DFT results

disilicon dinitride oxide (Si₂N₂O) [Cmc2₁], brittle cleavage parallel to the (100) crystallographic plane, sinoite structure, axes c < b < a, a cut that shares one atomic plane's atoms between the two sides, with O outermost on both sides by DFT-r2SCAN (remark: this cut was chosen for its relaxed work, and a flat one may break fewer bonds; on a k-mesh that may miss the band edges) -> calculated band gap (at a rigid opening of 0.15 Å) 5.57 eV, calculated band gap (at a rigid opening of 0.3 Å) 5.40 eV, calculated band gap (at a rigid opening of 0.45 Å) 5.04 eV, calculated band gap (at a rigid opening of 0.6 Å) 4.45 eV, calculated band gap (at a rigid opening of 0.8 Å) 3.50 eV, calculated band gap (at a rigid opening of 1.05 Å) 2.34 eV